Computed values

We ran HSE06 on Be on B's site next to N on B's site in h-BN (P63/mmc) and found that its binding energy of the complex for Fermi level in the middle of the gap (energy released on pairing) is 0.74 eV and its binding energy of the complex for neutral defects (energy released on pairing) is 2.83 eV. When the (Mg_Hf–Mg_Hf) defect complex in baddeleyite-type HfO₂ is calculated with PBE0 (remark: Mg_Hf–Mg_Hf(-4) may not be converged), the binding energy of the complex for Mg_Hf²⁻ + Mg_Hf²⁻ ⇌ (Mg_Hf-Mg_Hf)⁴⁻ (energy released on pairing) is -0.71 eV. When the (N_O–V_La) defect complex in A-type La₂O₃ is calculated with PBE0 (remark: the host may rearrange around N_O–v_La(0); the host may rearrange around N_O(+3); N_O(+3) may not be converged), the binding energy of the complex for N_O³⁺ + V_La³⁻ ⇌ (N_O-V_La)⁰ (energy released on pairing) is 2.75 eV. We ran PBE0 on the (Mg_Al–Si_Al) defect complex in wurtzite AlN and found that its binding energy of the complex for Mg_Al⁰ + Si_Al⁺ ⇌ (Mg_Al-Si_Al)⁺ (energy released on pairing) is 0.21 eV and its binding energy of the complex for Mg_Al⁻ + Si_Al⁺ ⇌ (Mg_Al-Si_Al)⁰ (energy released on pairing) is 0.67 eV.